Simulation summary

DFT-PBEsol predicts that Fe (space group #229) (in shear on (110) along [1-10], other stresses relaxed) has a d(Fe–Fe) (most elongated Fe–Fe bond, shear strain γ = 0%) of 2.788 Å, a d(Fe–Fe) (most elongated Fe–Fe bond, shear strain γ = 1.4%) of 2.808 Å, a d(Fe–Fe) (most elongated Fe–Fe bond, shear strain γ = 3.5%) of 2.839 Å, a d(Fe–Fe) (most elongated Fe–Fe bond, shear strain γ = 7%) of 2.895 Å, a d(Fe–Fe) (most elongated Fe–Fe bond, shear strain γ = 10.5%) of 2.955 Å and a d(Fe–Fe) (most elongated Fe–Fe bond, shear strain γ = 14%) of 3.021 Å.